DFT results

potassium metaarsenate (KAsO3) [Immm] by mBEEF (remark: doubtful: it includes the strain energy of another functional's geometry) -> heat of formation -1.62 eV/atom
NiFeCo6 [Cmmm] by PET-OMat-S (machine-learned potential) -> heat of formation 0.01 eV/atom
Ca2LuPd7P3 [I-4m2] by r²SCAN -> D(E) averaged from about 0.4 eV below to about 0.4 eV above EF 0.341 states/eV per atom, isotropic shear modulus μ (Hill approximation) 46.21 GPa, E_VRH 123.5 GPa, elastic constant C11 182.5 GPa, elastic constant C12 85.91 GPa, elastic constant C13 102.7 GPa
Cd2HgSe3 [Imm2] by r²SCAN -> density 6.276 g/cm^3, mean nearest-neighbor separation 2.663 Å, lattice constant a 4.361 Å, lattice parameter b 13.06 Å, c 6.151 Å, mean bond length between the Se site and its 4 nearest neighbours 2.667 Å
YHBrI [P-3m1] by GW (G₀W₀@HSE06) -> theoretical energy gap 5.03 eV
Ca2PdAu3In2 [P3m1] by r²SCAN+SOC -> volume per atom 21.6 Å³ per atom
Ba5Ga5Cd [P-6m2] by PBEsol -> heat of formation -0.41 eV/atom
CsNa2BiSe4 [I-42m] by SCAN+rVV10 -> reciprocal of the direction-averaged inverse hole effective mass 0.767 m_e
MnGeO2 [Cmc21], -2% biaxial strain in the (010) plane by r²SCAN+rVV10 -> net magnetic moment μ 0.00 μ_B/atom
Ti2MoN3 [Immm], at a pressure of 12 GPa by PET-OMat-S (machine-learned potential) -> volume per atom 9.4 Å³ per atom
CsRbNaAs [P63mc], at 2 GPa by TASK -> average electron effective mass 0.29 m_e
TlInSn2Bi2 [Pc] by PET-OMat-S (machine-learned potential) -> volume per atom 30.3 Å³ per atom